HSE06 predicts that an aluminum-on-magnesium substitution in YMgInS4 (#74) (remark: further charges may be stable) has a (0/+) CTL above the VBM of 1.70 eV and a (0/+) CTL below the CBM of 0.02 eV. r2SCAN with HSE06 band edges gives Si on Sb's site in Sr3Al3Ge2SbO14 (P321) (remark: further charges may be stable) a (-/0) CTL above the VBM of 2.26 eV and a (-/0) CTL below the CBM of 3.20 eV. r2SCAN+rVV10 predicts that a random alloy of ZnxGe1−xTe (x = 0.857) (#216) has an alloy formation energy relative to the end members of 16.4 meV/atom, an interaction parameter Ω of 0.269 eV per shared site, a crystal density of 5.58 g/cm3 and an excess volume relative to Vegard's law of -1.3 %. r²SCAN gives a dilute Zn solute in eta2-CuAl (#12) (remark: it replaces Al) a solution energy at the solubility limit of -0.09 eV and a volume difference relative to the pure host of -1.0 Å³ per solute atom. r2SCAN+rVV10 predicts that TaS5(0 1 2) surface (#11) (terminated by half a layer of S over S, Ta, S, S, S, half a layer of S and S) has a surface formation energy of 0.16 J m-2. r²SCAN predicts that CaTaO2N(0 1 0) surface (#26) (terminated by 2 O over O) has a Δz of surface O (positive away from the slab center) of -0.24 Å. r2SCAN with HSE06 band edges gives a titanium vacancy in pseudobrookite MgTi2O5 (remark: further charges may be stable) a no. of unpaired electrons for defect charge +2 of 0.00, a no. of unpaired electrons for defect charge +1 of 1, a no. of unpaired electrons for defect charge 0 of 0.00, a no. of unpaired electrons for defect charge -1 of 1, a no. of unpaired electrons for defect charge -2 of 0.00 and a no. of unpaired electrons for defect charge -3 of 1. r2SCAN+rVV10 gives Zn2TeSe(1 1 2) surface (#115) (terminated by Zn2TeSe over Zn2TeSe) a Δz of surface Zn (positive away from the slab center) of -0.52 Å, a Δz of surface Te (positive away from the slab center) of 0.30 Å and a Δz of surface Se (positive away from the slab center) of 0.06 Å. DD-RSH-CAM gives an antimony-on-tin substitution in chalcopyrite ZnSnP2 a (0/+) CTL above the VBM of 1.45 eV and a (0/+) CTL below the CBM of 0.30 eV. HSE06 predicts that YNpBr6 (#5) has a calculated E_g (1L) of 3.55 eV. r2SCAN+rVV10 gives PdCr3Te8 (#166) an E_exf per unit area of 23.2 meV Å⁻², an E_exfol/atom of 97 meV/atom, an E_exf (lower-energy stacking) of 26.5 meV Å⁻², a monolayer DOS at E_F of 0.28 per eV per atom and a work function of the layer of 5.35 eV. r²SCAN predicts that the (1 0 0) surface of La-123 (Ba2LaCu3O7) (terminated by Ba2LaO2 over Cu3O5 and, on the other side, terminated by Cu3O5 over Ba2LaO2) has an avg. surface energy γ_s of 1.30 J m-2 and a directionally averaged mean tensile surface stress f of 1.2 N/m. r²SCAN predicts that Ti2Bi(1 0 1) surface (#139) (terminated by Ti over Ti and Ti and, on the other side, terminated by Bi over Ti) has an avg. surface energy γ_s of 1.46 J m-2 and a directionally averaged mean tensile surface stress f of 0.9 N/m. r2SCAN with HSE06 band edges gives a fluorine-on-sulfur substitution in Li3BS3 (#62) (Wyck. 4c, x/a = 0.3, y/b = 0.25, z/c = 0.16) a zero-phonon line for hole capture in charge state 0 of 2.71 eV, a lattice reorganization energy λ (h⁺ capture, initial q = 0) of 1.92 eV, a ⟨ħω⟩ (h⁺ capture, initial q = 0) of 61 meV and a classical barrier ΔE_b for non-radiative hole capture in the 0 charge state of 0.08 eV. r²SCAN predicts that LaFe2Al8(1 0 0) surface (#55) (terminated by Al over 2 Al) has an isotropic surface stress f (tensile positive) of 1.2 N/m. r2SCAN with HSE06 band edges predicts that an oxygen vacancy in titanite-type CaAlSiO4F (on the 8f position with (x, y, z) = (0.2, 0.43, 0.91)) (remark: further charges may be stable) has an emission FWHM at 300 K for electron capture in charge state +1 of 0.86 eV. r²SCAN predicts that Ti5CN4(0 1 1) surface (#71) (terminated by half a layer of Ti over N, Ti, N, Ti and C) has a workfunction of 2.38 eV. r²SCAN predicts that SrMgAsF(1 0 1) surface (#129) (terminated by Sr over MgF, from the bulk band edges) has an ionization energy of 3.20 eV. r2SCAN+rVV10 with HSE06 band edges gives C on O's site in Sn2O3 (R-3) a no. of unpaired electrons for defect charge -1 of 1 and a no. of unpaired electrons for defect charge -2 of 0.00. r²SCAN gives Gd2AlGe2(0 0 1) surface (#15) (terminated by half a layer of Al over Gd) a workfunction of 3.25 eV. r²SCAN predicts that rock salt ThC(1 1 0) surface (#225) (terminated by ThC over ThC) has a Δz of surface Th (positive away from the slab center) of -0.05 Å and a Δz of surface C (positive away from the slab center) of -0.36 Å. r2SCAN+rVV10 predicts that the (001) surface of Ba4WN4Cl2 (P21/m) (ending in Ba over Cl, from the bulk band edges) has an EA of 0.35 eV. r2SCAN with HSE06 band edges gives a chlorine-on-sulfur substitution in TbHo3S6 (#11) (at (0.81, 0.25, 0.25) on a 2e lattice site) (remark: 4f levels left out) a (0/+) CTL above the VBM of 1.86 eV and a (0/+) CTL below the CBM of 0.04 eV. r2SCAN+rVV10 with HSE06 band edges gives a magnesium-on-cadmium antisite defect in Mg2CdTe3 (#9) (growth conditions giving the lowest defect formation energy) an E_form (E_F at midgap) of 0.00 eV. r2SCAN with HSE06 band edges predicts that a lithium-on-dysprosium antisite defect in Li3DySb2 (#164) (remark: further charges may be stable; 4f levels left out) has a (-/0) CTL above the VBM of 0.01 eV, a (-/0) CTL below the CBM of 0.12 eV, a (2-/-) CTL above the VBM of 0.02 eV and a (2-/-) CTL below the CBM of 0.10 eV. HSE06 gives Eu on Ca's site in CaZnOS (P63mc) a (0/+) CTL above the VBM of 2.11 eV and a (0/+) CTL below the CBM of 1.93 eV. DD-RSH-CAM predicts that interstitial hydrogen in wurtzite-derived Zn3WN4 has a (-/+) CTL above the VBM of 3.01 eV and a (-/+) CTL below the CBM of 1.20 eV. r2SCAN with HSE06 band edges predicts that Zn on Sc's site in KSc2F7 (Cmmm) (remark: further charges may be stable) has a no. of unpaired electrons for defect charge 0 of 1 and a no. of unpaired electrons for defect charge -1 of 0.00. r2SCAN+rVV10 with HSE06 band edges gives a zirconium-on-lanthanum substitution in LaYTe3 (#63) (growth conditions giving the lowest defect formation energy) an energy of formation for net charge +1 with the electron chemical potential at the VBM of 0.65 eV and an energy of formation for net charge 0 with the electron chemical potential at the VBM of 1.19 eV. r²SCAN gives a random alloy of ScxZr1−xAl3 (x = 0.25) (#221) a volume of 17.1 Å^3/atom. r²SCAN gives Sc4SeS5(1 0 0) surface (#12) (terminated by Sc over 2 S) an isotropic surface stress f (tensile positive) of 0.1 N/m. r2SCAN+rVV10 gives the (0001) surface of hexagonal Na3Bi (P63/mmc) (ending in Na over NaBi) an isotropic surface stress f (tensile positive) of 0.4 N/m.